Computed values

Si(100)-(2×1), with one H on each dimer atom, then modified (H replaced by I: 0.8 per nm²), recoil ejection of I from the surface, kick along the outward normal to the I atom, which has 1 I-Si bond to the surface and is outermost, 1.18 nm² cell at 0 K; r²SCAN; I–Si distance (bond to the surface, before recoil) 2.48 Å; net atomic charge from Bader analysis of the I atom about to be kicked -0.53 e